When NiCr2O7 (space group R-3) is calculated with r2SCAN+U+rVV10, the formation energy is -1.50 eV per atom.

When Li₂MnO₁₂P₄ (space group No. 62) is calculated with r2SCAN+U, the formation energy is -2.49 eV per atom.

When HfSnN2 (space group P-3m1) (no spin) is calculated with hybrid DFT (HSE06), the formation energy is -0.74 eV per atom.

We ran DFT (r2SCAN) on Al₂PbPd₂Ru (space group No. 123) and found that its formation energy is -0.62 eV per atom.

We ran DFT (r2SCAN) on Co₂Si₅ (space group No. 164) and found that its formation energy is -0.31 eV per atom.

When Cu₃La (space group No. 51) is calculated with r2SCAN+rVV10, the formation energy is -0.14 eV per atom.

We ran DFT (r2SCAN) on CrO₄Zn₂ (space group No. 91) and found that its formation energy is -1.83 eV per atom.

When N₃Sc₂Ti₂ (space group No. 166) is calculated with DFT (LDA), the formation energy is -1.95 eV per atom.

When Co₅SiZr₃ (space group No. 164) is calculated with DFT (PBEsol), the formation energy is -0.56 eV per atom.

When SnSr₃Te₄ (space group No. 166) is calculated with hybrid DFT (HSE06), the formation energy is -1.51 eV per atom.

When Ca₄Fe₂KO₁₁SbTi (space group No. 4) is calculated with DFT (r2SCAN), the formation energy is -2.58 eV per atom.

We ran DFT (r2SCAN) on C₂MgN₂Zr₃ (space group No. 115) and found that its formation energy is -1.25 eV per atom.

We ran r2SCAN+U on NiO₃Pt (space group No. 14) and found that its formation energy is -0.89 eV per atom.

When C₁₂Hf₅Nb₁₃Sn₈ (space group No. 10) (without spin polarization) is calculated with DFT (r2SCAN), the formation energy is -0.58 eV per atom.

Experiment gives InSe (phase not stated) a formation enthalpy of -118 kJ/mol (298.15 K). When indium(II) selenide (InSe) (space group No. 164) is calculated with DFT (r2SCAN), the formation energy is -0.68 eV per atom.

We ran DFT (r2SCAN) on ordered Mg₂Ta₀.₅Nb₀.₅N₃ (space group No. 5) and found that its formation energy is -1.27 eV per atom.

We ran r2SCAN+rVV10 on H₂MoN₄Os (space group No. 6) and found that its formation energy is -0.15 eV per atom.

When Mg4Ni3Pt9 (space group Pm-3m) is calculated with DFT (r2SCAN), the formation energy is -0.48 eV per atom.

When NaPd7 (space group P63/mmc) is calculated with DFT (r2SCAN), the formation energy is -0.04 eV per atom.

We ran r2SCANh on Mg3WO6 (space group R-3) and found that its formation energy is -2.74 eV per atom.

We ran r2SCAN+rVV10 on InAsTe3 (space group P21/m) and found that its formation energy is -0.19 eV per atom.

When CsS₈Ta₆₈ (space group No. 65) is calculated with DFT (r2SCAN), the formation energy is -0.23 eV per atom.

We ran DFT (r2SCAN) on BMn₄Pt₁₂ (space group No. 229) and found that its formation energy is -0.52 eV per atom.

When PtTe (space group No. 166) is calculated with DFT (r2SCAN), the formation energy is -0.38 eV per atom.

When AlBMgO₄ (space group No. 62) is calculated with DFT (r2SCAN), the formation energy is -3.03 eV per atom.

When HfSiTe (space group P4/nmm) is calculated with vdW-DF-cx, the formation energy is -0.76 eV per atom.

Measurements on V2O5 (Pmmn) find a formation enthalpy of -1558 kJ/mol (298 K). We ran r2SCAN+U+rVV10 on α-vanadia (space group No. 59) and found that its formation energy is -2.26 eV per atom.

We ran DFT (r2SCAN) on AlNiSi (space group No. 216) and found that its formation energy is -0.53 eV per atom.

We ran r2SCAN+U+rVV10 on Cu₃Ge₄H₂O₁₂ (space group No. 2) and found that its formation energy is -1.44 eV per atom.

We ran DFT (r2SCAN) on GaTe₃Y₄ (space group No. 91) and found that its formation energy is -1.42 eV per atom.

When Ti2BC (space group Pmma) is calculated with DFT (r2SCAN), the formation energy is -0.94 eV per atom.

When Co₂InTh₂ (space group No. 127) is calculated with DFT (r2SCAN), the formation energy is -0.27 eV per atom.